Simulation summary

According to r2SCAN+rVV10//rev-vdW-DF2, Ru(cyclo-CH2CHCHCHCHCH)(CO)3* → Ru(CO)3* + cyclo-CH2CHCHCHCHCH* on Ru(10-11) (remark: the same calculation in rev-vdW-DF2 missed its lab check; the barrier may be too low, as DFT didn't follow the whole path) has an activation barrier from the adsorbed reactant of 0.26 eV.
According to rev-vdW-DF2, loss of one H atom from adsorbed SiH2OH to the surface, forming SiHOH* and H*, on Si-terminated WSi2(112) in the tetragonal phase (remark: this method missed its lab check) has an activation barrier from the adsorbed reactant of 0.71 eV.